Computed values

LDA predicts that the (11-20) trigonal InAgS2 surface (#156) (4.1 Å slab) (remark: doubtful: it includes the strain energy of another functional's geometry) has a surface energy σ of 0.34 J/m2. PBE gives the (11-20) trigonal PtSeTe surface (#156) (7.8 Å slab) (remark: doubtful: it includes the strain energy of another functional's geometry) a surface energy σ of 0.82 J/m2. PBE gives the (100) tetragonal ordered Cd0.2Zn0.8Te surface (#119) (6.6 Å slab) a surface energy σ of 0.25 J/m2. PBEsol predicts that the (010) orthorhombic VTiSi4 surface (#38) (5.2 Å slab) has a surface energy σ of 2.13 J/m2. revPBE predicts that the (001) rock salt ZrN surface (9.1 Å slab) (remark: doubtful: it includes the strain energy of another functional's geometry) has a surface energy σ of 1.20 J/m2. PBE predicts that the (11-20) trigonal MoNbCN surface (#156) (8.8 Å slab) has a surface energy σ of 2.33 J/m2. WC gives the (11-20) rhombohedral ZrSrO2 surface (#160) (7.3 Å slab) (remark: doubtful: it includes the strain energy of another functional's geometry) a surface energy σ of 0.49 J/m2. PBE gives the (010) orthorhombic Ga2NbScSb2 surface (#38) (5.9 Å slab) (remark: doubtful: it includes the strain energy of another functional's geometry) a surface energy σ of 0.97 J/m2. PBE gives the (010) monoclinic MoW2GeSi5 surface (#8) (4.6 Å slab) a surface energy σ of 2.02 J/m2. SevenNet-0 (machine-learned potential) predicts that the (010) surface of Cu2InAlO4 (C2/m) (6.1 Å film) has a surface energy σ of 0.67 J/m2. PBEsol predicts that the (100) tetragonal Pd2SrP2 surface (#139) (6.3 Å slab) has a surface energy σ of 1.02 J/m2. PBE+D3(BJ) predicts that the (100) surface of Ag2InAlSe4 (I-4) (12.0 Å film) (remark: doubtful: it includes the strain energy of another functional's geometry) has a surface energy σ of 0.78 J/m2.